{"formula": "GaN (gallium nitride)", "case": "manganese-zinc pair (MnGa–ZnGa), charge -1, spin 2, about Cs symmetry, nucleus: Ga with 4 N at 1.95 Å, 3.2 Å from the atom with the most spin, mean of 2 alike", "xc": "DD-PBE0 on HSE06 geometries", "e²qQ/h for ⁶⁹Ga [MHz]": -2.00, "site spin magnetisation (Voronoi-cell integration) [electrons]": 0.004}